First-principles data

1. strontium hexaaluminate [P6₃/mmc], (0001) surface plane: r2SCAN meta-GGA (remark: may be polar) surface energy σ 1.82 J/m2
2. zinc tin antimonide (ZnSn₂Sb₂) [C2/m], (101̄) surface plane: r²SCAN+rVV10 surface energy σ 0.64 J/m2
3. Mn4Al11 [P-1], (01-1) surface: r2SCAN meta-GGA surface energy σ 1.41 J/m2
4. SmScRu2Si2 [Pmn21], (012) surface: r2SCAN meta-GGA surface energy σ 1.52 J/m2